AM05+SOC gives LaNi2TaO6 in R3, no. 146 a max. atomic spin moment ms of 1.305 μ_B and a maximum absolute local orbital moment of 0.144 μ_B.

LDA predicts that C6FI2N3O6 in C2, no. 5 (+2% uniaxial deformation along [001], cell otherwise fixed) has a calculated minimum direct energy gap of 2.049 eV.

r2SCAN predicts that Y4HfRh5 in P4/mmm (+0.5% uniaxial strain along [001]) (remark: doubtful) has an E_strained − E_unstrained of 0.173 meV per atom.

r2SCAN gives ZrScGa4 in P6/mmm, no. 191 a formation energy from the elements of -0.58 eV/atom.

PET-MAD-S 1.6 (machine-learned potential) predicts that Hg7S6Te in R-3m, no. 166 has a formation energy from the elements of -0.07 eV/atom.

PBEsol gives Tl3AlSn4 in Cmmm, no. 65 (remark: doubtful) a density of states within about 0.2 eV of the Fermi energy of 0.404 states/eV per atom.

MACE-MPA-0 (machine-learned potential) predicts that HgAs2 in Pna21, no. 33 has an atomic volume of 28.9 Å3/atom.

PBEsol gives WIr2Co in I4/mmm, no. 139 (spin spiral with a rotation angle of 90°) an avg. NN distance rNN of 2.667 Å.